According to r²SCAN+rVV10, LiBiO<sub>2</sub> (Cc) has a density of 7.39 g/cm³, an energy above competing phases of 99 meV/atom and a cohesive energy of 4.01 eV/atom.
According to r²SCAN, RbVCl<sub>3</sub> (P6<sub>3</sub>/mmc) has a density of 3.12 g/cm³ and a cohesive energy of 3.85 eV/atom.
According to HSE06, Tl<sub>2</sub>MnF<sub>6</sub> (P4/nmm) has a computed band gap of 2.7 eV.
At the r²SCAN level, BeB<sub>2</sub> (F-43m) shows a shear modulus of 230.2 GPa and a Young's modulus of 513 GPa. In the lab, BeB2 (phase not stated) shows a shear modulus of 154 GPa (ceramic, contains small amount of Be2B, density 2.25 g/cm3).
At the r²SCAN level, Mn3Cr2O8 (P-1) shows a net moment of 0.0 μB per atom.
According to r²SCAN, Na2Sr8Si3Bi2 (R-3m) has a density of 3.64 g/cm³ and a cohesive energy of 2.94 eV/atom.
According to r²SCAN, PdO<sub>2</sub> (Pnnm) has an energy of formation of -0.4 eV per atom.
According to r²SCAN+rVV10, ZnGaAsTe (Pmn2<sub>1</sub>) has a volume of 25 Å³ per atom.